First-principles data

formula & space group & experiment & method & result \\
\hline
ScIrH3 & P-3m1 & - & r2SCAN meta-GGA & mass density 8.03 g/cm³; decomposition energy ΔE$_d$ (compound minus competing phases) 152 meV atom⁻¹; cohesion energy 4.13 eV atom⁻¹ \\
Ru$_7$Si$_8$ & P1 & - & r2SCAN meta-GGA & mass density 7.69 g/cm³; decomposition energy ΔE$_d$ (compound minus competing phases) 66 meV atom⁻¹; cohesion energy 6.00 eV atom⁻¹; N(E$_F$) 0.58 per eV per atom \\
MgSn2VO6 & R-3 & - & r²SCAN+U & mass density 5.34 g/cm³; decomposition energy ΔE$_d$ (compound minus competing phases) 77 meV atom⁻¹ \\
Pb2RuO4 & P42/mbc & - & r2SCAN meta-GGA & mass density 8.30 g/cm³; decomposition energy ΔE$_d$ (compound minus competing phases) 26 meV atom⁻¹; cohesion energy 4.54 eV atom⁻¹ \\
ScTi$_3$O$_6$ & C2 & - & r²SCAN+U & mass density 4.10 g/cm³; decomposition energy ΔE$_d$ (compound minus competing phases) 15 meV atom⁻¹ \\
Ni4AlS4 & P-43m & - & r2SCAN meta-GGA & mass density 4.58 g/cm³; cohesion energy 4.26 eV atom⁻¹; N(E$_F$) 0.65 per eV per atom \\
Hf$_2$O$_3$Se & P$\bar{1}$ & - & r²SCAN+rVV10 & mass density 8.85 g/cm³; decomposition energy ΔE$_d$ (compound minus competing phases) 74 meV atom⁻¹; cohesion energy 7.31 eV atom⁻¹ \\
RbSb & P2$_1$2$_1$2$_1$ & density 4.08 g/cm³ (X-ray) & r²SCAN+rVV10 & mass density 4.11 g/cm³; decomposition energy ΔE$_d$ (compound minus competing phases) -41 meV atom⁻¹; cohesion energy 2.38 eV atom⁻¹ \\